Computed values

AlAu$_5$ (space group P$\bar{6}$2m); DFT (PBEsol); ρ × λ parallel to the c axis: 8.072 10⁻¹⁶ Ω m²
Ru$_2$Si$_3$ (space group P$\bar{3}$m1); DFT (PBEsol); ρ × λ parallel to the c axis: 10.73 10⁻¹⁶ Ω m²